At the r2SCAN level, La2NiGa12 (space group P4/nbm, No. 125) shows a wavelength at the reflectance minimum of 610 nm and a reflectivity at the dip of 58 %. According to r2SCAN, CaCrOTe2 (space group C2/m) has a 5p orbital population per Te atom (occupied states) of 4.5 and a tellurium 5p band centre (filled states only, Fermi level at zero) of -2.44 eV.